Computed values

formula, space group, functional, computed VBM–CBM gap [eV], measured
Zn3P2, "Pn-3m, #224", DFT-PBE, 0.0, "Zn3P2 (tetragonal, P42/nmc): band gap 1.5 eV (direct)"